Simulation summary

With LDA, we obtain for RhCoPt2(11-20) surface (space group R-3m, rhombohedral) (9.4 Å thin film) (remark: doubtful: it includes the strain energy of another functional's geometry) a specific surface energy of 2.92 J/m^2. Calculations on Au2Ag7 (space group P-62m) with r²SCAN yield a cell parameter a of 8.031 Å and a cell parameter along the c axis of 2.822 Å. With r2SCAN+rVV10, we obtain for ScVFe2 (space group P4/mmm, tetragonal) (remark: doubtful: it includes the strain energy of another functional's geometry) a heat of formation of 0.04 eV per atom. With HSE, we obtain for ordered HfTi2Si0.5Ge0.5O8 (space group Immm, orthorhombic) (remark: doubtful: it includes the strain energy of another functional's geometry) a mixing enthalpy with respect to Cmmm HfTi2GeO8 and Cmmm HfTi2SiO8 of 1.897 meV per atom.